Simulation summary

compound & space group & functional & result \\
\hline
monoclinic C$_{6}$H$_{6}$BNO$_{4}$ & P2$_{1}$/c, no. 14 & r2SCAN+rVV10 shifted to the HSE06 gap & onset of direct absorption at 1 per μm 3.51 eV; calculated onset above band gap 0.06 eV; onset of direct absorption at 10 per μm 3.71 eV; direct absorption at 589 nm 0.00 per μm; efficiency of an ideal solar cell 0.5 μm thick by direct absorption 1.2 % \\
orthorhombic Mg$_{2}$Pb & Pnma, no. 62 & r2SCAN & permittivity at 633 nm (ε1) 11; permittivity at 633 nm (ε2) 44 \\
monoclinic La$_{4}$As$_{2}$N$_{2}$Se & C2/m, no. 12 & HSE06 & calculated band gap 0.24 eV \\
YRhGe2 & R-3m & r2SCAN & volume 18.6 Å³ per atom \\
Sr2ZnAs2 & Ibam & r2SCAN+rVV10 & bulk modulus 51 GPa \\
tetragonal CaVF$_{4}$ & I4$_{1}$md, no. 109 & r2SCAN+U & gap slope with pressure -6.6 meV/GPa; calculated gap slope with log volume 0.57 eV; calculated least direct gap slope with log volume 0.54 eV; log moment slope with log volume 0.02; hydrostatic bulk modulus 85.7 GPa \\
cubic La$_{4}$Ir$_{6}$O$_{19}$ & I23, no. 197 & r2SCAN & bulk over shear modulus 2.17; longitudinal sound speed 4.97 km/s; transverse sound speed 2.65 km/s; mean sound speed 2.96 km/s; Debye temperature 377 K; minimum lattice thermal conductivity 1.0 W/(m K) \\
monoclinic Mg$_{2}$AlGe & P2$_{1}$/m, no. 11 & r2SCAN & interband ε2 (0.5 eV) 28; interband ε2 (0.75 eV) 33; interband ε2 (1 eV) 32; interband ε2 (1.25 eV) 34; interband ε2 (1.5 eV) 37; interband ε2 (2 eV) 44 \\